1. La5NS4 (I4/mmm), (110) face, t_film = 8.6 Å: r²SCAN+SOC WF 1.99 eV
2. AlCuAu2Te4 (I-42m), Cu-site Ag (Ag_{Cu}), substitution level 1/4: PBEsol D(E) averaged from about 0.4 eV below to about 0.4 eV above EF 0.490 states/eV per atom
3. Al3RhMg3Si2 (P-62m), (10-10) face, t_film = 5.8 Å: HSE06 D(E) averaged from about 0.2 eV below to about 0.2 eV above EF 0.421 states/eV per atom
4. NiCdC2O6 (R-3): GAM maximum local spin moment 1.573 Bohr magnetons
5. Be2RaP2 (I4/mmm), (100) face, t_film = 11.3 Å: HISS calculated smallest direct gap 1.170 eV
6. In2Pt9W (P4/mmm), Pt-site Zn (Zn_{Pt}) (site 1 of 4), 11.1% Zn-doped: r2SCAN a-axis length 4.039 Å, c-axis lattice parameter 11.67 Å, doped-site bond distance d_avg, averaged over the 12 nearest neighbours 2.737 Å, per-atom volume change ΔV/V0 -0.254 %
7. InGaNAs (R3m), (11-20) surface, 3.7 Å film: HISS electron affinity 3.46 eV
8. Ca3Ag2Ge4 (C2/m), Ga substituting for Ge (3-fold site), 1 in 12: r2SCAN a-axis length 10.93 Å, b-axis length 4.392 Å, c-axis lattice parameter 8.656 Å, doped-site bond distance d_avg, averaged over the 3 nearest neighbours 2.556 Å, per-atom volume change ΔV/V0 0.088 %